Simulation summary

LAK on r2SCAN geometries gives an O atom (neighbours In at 2.06 Å (which has 6 O), In at 2.06 Å (6 O), In at 2.13 Å (6 O); 3.76 Å from the defect) at interstitial H (charge -1; as H on metal; nearest metals Ga at 1.5 Å, In at 2.3 Å, Ga at 3.4 Å, Ga at 3.7 Å and Zn at 3.8 Å) in amorphous phase of In-Ga-Zn-O with 3:2:1 cation stoichiometry (remark: such values missed their lab check; a learned potential made the glass; usually not the lowest form at this charge; includes a lasting rearrangement of the glass) a ¹⁷O QCC (C_Q) of 3.92 MHz and a quadrupole asymmetry parameter η of 0.50.

LAK on r2SCAN geometries gives an O atom (bonded to 1 In, 1 Ga and 1 Zn; 3.21 Å from the defect) at interstitial H (charge +1; as a hydroxyl; nearest metals Ga at 2.3 Å, Zn at 2.3 Å, Zn at 2.7 Å, Ga at 2.8 Å and In at 3.0 Å) in underdense amorphous InGaZnO4 of density 5.53 g/cm³ (remark: such values missed their lab check; a learned potential made the glass) a ¹⁷O QCC (C_Q) of -3.74 MHz.